According to RPBE, ZnS in P63mc (wurtzite phase, under uniaxial tensile stress in the [10-10] direction) (remark: not checked against measurements) has an engineering tensile strain at the peak stress of 12.5 %.